Calculated properties

| formula | space group | theory | calculated band gap E_g [eV] | expt. |
|---|---|---|---|---|
| Pd2Au2Sn | Imma | hybrid DFT (HSE06) | 0.00 | - |
| Ta3TeI4Cl3 | P3m1 | hybrid DFT (HSE06) | 1.54 | - |
| NaBa3O2 | Cmcm | r2SCAN+rVV10 | 0.00 | - |
| Sr2AlZrO6 | Fm-3m | hybrid DFT (HSE06) | 0.00 | - |
| C16H15NOS | Cc | r2SCAN+rVV10 | 3.79 | - |
| Na3YbBr6 | C2 | r2SCAN+rVV10 | 0.42 | - |
| Sc2Ni2Cu | P4/mbm | DFT (r2SCAN) | 0.00 | - |
| CoPdPt2O6 | Cmmm | hybrid DFT (HSE06) | 2.12 | - |
| RbCoMnCl6 | P1 | hybrid DFT (HSE06) | 1.81 | - |
| CsRbNaP | P-3m1 | hybrid DFT (HSE06) | 1.05 | - |
| Rb4IrO4 | I4/m | DFT (r2SCAN) | 1.08 | - |
| Rb3YSc2Te6 | C2/m | hybrid DFT (HSE06) | 1.73 | - |
| CaFe2O4-type BaGd2O4 | - | hybrid DFT (HSE06) | 4.68 | - |
| B4C | Cm | GW (G0W0@r2SCAN) | 4.04 | B4C (R-3m): band gap 2.09 eV (boron carbide, exact stoichiometry not stated; later revised value) |
| K2PuAs2O6 | C2/m | hybrid DFT (HSE06) | 2.84 | - |
| Mg14CoFeO16 | P4/mmm | hybrid DFT (HSE06) | 3.30 | - |